Task: estimate the DFT-r2SCAN result for an As substitutional on Se in LaRbSe2 in R-3m.
Answer: room-temperature width of the emission band 0.37 eV and defect's Huang-Rhys factor 25.0

Q: What does r2SCAN+rVV10 give for a P substitutional on S in BaS3Th in Pnma?
A: The room-temperature width of the emission band is 0.40 eV and the defect's Huang-Rhys factor is 21.2.

Q: What does r2SCAN+rVV10 give for a C substitutional on N in Ca3NP in Pnma?
A: The room-temperature width of the emission band is 0.36 eV and the defect's Huang-Rhys factor is 9.9.

Q: What does r2SCAN+rVV10 give for a Se substitutional on Br in Br6HfNa2 in R-3?
A: The room-temperature width of the emission band is 0.53 eV and the defect's Huang-Rhys factor is 49.8.

Q: What does r2SCAN+rVV10 give for a P substitutional on S in RbS2Sc in R-3m?
A: The room-temperature width of the emission band is 0.40 eV and the defect's Huang-Rhys factor is 15.3.

Task: estimate the r2SCAN+rVV10 result for S on Cl's site in K2HfCl6 in I4/m.
Answer: room-temperature width of the emission band 0.66 eV and defect's Huang-Rhys factor 63.7